Simulation summary

With DFT (LDA), we obtain for monoclinic Hf<sub>2</sub>CoNiSi<sub>4</sub> in #6 a density of electronic states g(E) within roughly 0.4 eV on either side of the Fermi level of 0.352 states/eV per atom.
Calculations on monoclinic Pd<sub>3</sub>PtNi<sub>6</sub> in #6 with HISS (remark: doubtful: the cells may be in different spin or electronic states, so their differences needn't come from the stated change) yield a density of electronic states g(E) within roughly 0.4 eV on either side of the Fermi level of 0.270 states/eV per atom, a degree of spin polarisation around E<sub>F</sub> of -19.16 % and a maximum atom-resolved spin moment of 1.387 μB.
Calculations on tetragonal NiAl in #141 with DFT (LDA) yield a density of electronic states g(E) within roughly 0.4 eV on either side of the Fermi level of 0.273 states/eV per atom.
With DFT-PBEsol, we obtain for orthorhombic Pt<sub>2</sub>AgGa in #69 a density of electronic states g(E) within roughly 0.4 eV on either side of the Fermi level of 0.269 states/eV per atom.
With MS1, we obtain for a neutral missing Sr atom (V<sub>Sr</sub>) (12-fold site) in triclinic SrYO in #2 (supercell size: 36 atoms) a density of electronic states g(E) within roughly 0.4 eV on either side of the Fermi level of 0.666 states/eV per atom.
With vdW-DF-cx, we obtain for rhombohedral ScNi<sub>8</sub>Au<sub>3</sub> in #160 (remark: doubtful: the average over energy may be far from the value at the Fermi level itself, and can even change the other way) a density of electronic states g(E) within roughly 0.4 eV on either side of the Fermi level of 1.138 states/eV per atom.
With DFT-r2SCAN, we obtain for a Hf-on-U substitution (Hf<sub>U</sub>) in orthorhombic UReB<sub>4</sub> in #65 (1 out of 4) a density of electronic states g(E) within roughly 0.4 eV on either side of the Fermi level of 0.545 states/eV per atom.
Calculations on a neutral missing Ni atom (V<sub>Ni</sub>) (site 1 of 3) in hexagonal ScNi<sub>7</sub> in #187 (supercell size: 24 atoms) with DFT-PBEsol yield a density of electronic states g(E) within roughly 0.4 eV on either side of the Fermi level of 1.319 states/eV per atom, a degree of spin polarisation around E<sub>F</sub> of -39.15 %, a total spin magnetic moment of the cell of 7.061 μB and a maximum atom-resolved spin moment of 0.446 μB.
With r2SCAN+SOC, we obtain for tetragonal SrGaSi in #109 a density of electronic states g(E) within roughly 0.4 eV on either side of the Fermi level of 0.396 states/eV per atom.
Calculations on a neutral Mo-on-W antisite defect (Mo<sub>W</sub>) (next to 3 As and 4 P) in monoclinic W<sub>2</sub>Mo<sub>2</sub>P<sub>5</sub>As<sub>3</sub> in #8 (supercell size: 36 atoms) with DFT-r2SCAN yield a density of electronic states g(E) within roughly 0.4 eV on either side of the Fermi level of 0.192 states/eV per atom.
Calculations on a neutral N interstitial defect (N<sub>i</sub>) in monoclinic Ti<sub>11</sub>Sb<sub>5</sub> in #5 (supercell size: 32 atoms) with GAM yield a density of electronic states g(E) within roughly 0.4 eV on either side of the Fermi level of 0.941 states/eV per atom.
Calculations on cubic ordered Na<sub>0.625</sub>Li<sub>0.375</sub> in #229 with mBEEF yield a density of electronic states g(E) within roughly 0.4 eV on either side of the Fermi level of 0.425 states/eV per atom.
Calculations on orthorhombic La<sub>2</sub>PtNi<sub>3</sub>As<sub>4</sub> in #21 with DFT (LDA) yield a density of electronic states g(E) within roughly 0.4 eV on either side of the Fermi level of 0.500 states/eV per atom.
Calculations on a Zn-on-In substitution (Zn<sub>In</sub>) in hexagonal CaAu<sub>2</sub>In in #194 (1 out of 8) with DFT-r2SCAN yield a density of electronic states g(E) within roughly 0.4 eV on either side of the Fermi level of 0.377 states/eV per atom.
Calculations on orthorhombic Sn<sub>8</sub>Si<sub>4</sub>Ge<sub>11</sub>N in #38 with HSE12 yield a density of electronic states g(E) within roughly 0.4 eV on either side of the Fermi level of 0.123 states/eV per atom.
Calculations on a neutral Y vacancy (next to 3 As and 3 Bi) in Y6As2SbBi3 in P-1 (36-atom cell) with r2SCAN+D3(BJ) yield a density of electronic states g(E) within roughly 0.4 eV on either side of the Fermi level of 0.250 states/eV per atom.
Calculations on monoclinic Au<sub>3</sub>In<sub>4</sub> in #12 with DFT-r2SCAN yield a density of electronic states g(E) within roughly 0.4 eV on either side of the Fermi level of 0.353 states/eV per atom.
Calculations on a neutral missing Zr atom (V<sub>Zr</sub>) in monoclinic Zr<sub>2</sub>Ta<sub>2</sub>MoC<sub>5</sub> in #12 (supercell size: 30 atoms) with DFT-HSE06 yield a density of electronic states g(E) within roughly 0.4 eV on either side of the Fermi level of 0.223 states/eV per atom.
With DFT-PBEsol, we obtain for a neutral missing Zn atom (V<sub>Zn</sub>) in triclinic SrPt<sub>4</sub>ZnSb in #2 (supercell size: 42 atoms) a density of electronic states g(E) within roughly 0.4 eV on either side of the Fermi level of 0.325 states/eV per atom.
With DFT-r2SCAN, we obtain for Ca8Y in I4/mmm a density of electronic states g(E) within roughly 0.4 eV on either side of the Fermi level of 1.221 states/eV per atom.
With DFT-r2SCAN, we obtain for tetragonal WAl<sub>3</sub> in #139 a density of electronic states g(E) within roughly 0.4 eV on either side of the Fermi level of 0.619 states/eV per atom.
With DFT-HSE06, we obtain for a Cd-on-Ga substitution (Cd<sub>Ga</sub>) (14-fold site) in cubic ScRuGa<sub>3</sub> in #221 (1 out of 18) a density of electronic states g(E) within roughly 0.4 eV on either side of the Fermi level of 0.290 states/eV per atom.
Calculations on a Mg-on-Sc substitution (Mg<sub>Sc</sub>) in cubic ScCu<sub>5</sub> in #216 (25% Mg doping) with DFT-HSE06 yield a density of electronic states g(E) within roughly 0.4 eV on either side of the Fermi level of 0.394 states/eV per atom.
Calculations on orthorhombic Ni<sub>2</sub>Al in #62 with r2SCAN+rVV10 yield a density of electronic states g(E) within roughly 0.4 eV on either side of the Fermi level of 0.600 states/eV per atom.
With DFT-r2SCAN, we obtain for a P-on-N substitution (P<sub>N</sub>) in orthorhombic Zr<sub>3</sub>InN in #63 (1 out of 6) a density of electronic states g(E) within roughly 0.4 eV on either side of the Fermi level of 0.531 states/eV per atom.
With MS0, we obtain for a Mo-on-In substitution (Mo<sub>In</sub>) in phi-AgIn<sub>2</sub> (1 out of 16) (remark: doubtful: the run may have ended in a false, metastable or unconverged electronic or spin state) a density of electronic states g(E) within roughly 0.4 eV on either side of the Fermi level of 0.475 states/eV per atom, a total spin magnetic moment of the cell of 0.012 μB and a maximum atom-resolved spin moment of 0.018 μB.
Calculations on an Ag-on-Pd substitution (Ag<sub>Pd</sub>) in trigonal Co<sub>5</sub>Pd in #164 (25% Ag doping) with PBEsol+SOC yield a density of electronic states g(E) within roughly 0.4 eV on either side of the Fermi level of 0.958 states/eV per atom, a total spin magnetic moment of the cell of 33.53 μB, a maximum atom-resolved spin moment of 1.777 μB and a maximum absolute local orbital moment of 0.087 μB.
With r2SCAN+rVV10, we obtain for a Bi-on-W substitution (Bi<sub>W</sub>) (site 2 of 3) in orthorhombic TaW<sub>3</sub>Se<sub>6</sub>Te<sub>2</sub> in #25 (1 out of 6) a density of electronic states g(E) within roughly 0.4 eV on either side of the Fermi level of 0.374 states/eV per atom.
With r2SCAN+rVV10, we obtain for a Cd-on-Nb substitution (Cd<sub>Nb</sub>) (8-fold site) in hexagonal Nb<sub>5</sub>Si<sub>3</sub> in #193 (1 out of 20) a density of electronic states g(E) within roughly 0.4 eV on either side of the Fermi level of 0.626 states/eV per atom.
Calculations on P substituting for Se (3-fold site) in Ti4MnSe8 in R-3m (1 in 16) with v2-sregTM yield a density of electronic states g(E) within roughly 0.4 eV on either side of the Fermi level of 0.459 states/eV per atom, a degree of spin polarisation around E<sub>F</sub> of -4.74 %, a total spin magnetic moment of the cell of 8.629 μB and a maximum atom-resolved spin moment of 4.078 μB.
Calculations on Co substituting for Ni in ZrNiCuZn in F-43m (1 in 8) with DFT-PBEsol yield a density of electronic states g(E) within roughly 0.4 eV on either side of the Fermi level of 0.703 states/eV per atom, a degree of spin polarisation around E<sub>F</sub> of -0.50 %, a total spin magnetic moment of the cell of 0.363 μB and a maximum atom-resolved spin moment of 0.411 μB.
Calculations on a Sn-on-Al substitution (Sn<sub>Al</sub>) (site 1 of 4) in trigonal NiCu<sub>5</sub>Al<sub>4</sub> in #156 (8.33% Sn doping) with DFT-r2SCAN (remark: doubtful: the cells may be in different spin or electronic states, so their differences needn't come from the stated change) yield a density of electronic states g(E) within roughly 0.4 eV on either side of the Fermi level of 0.435 states/eV per atom.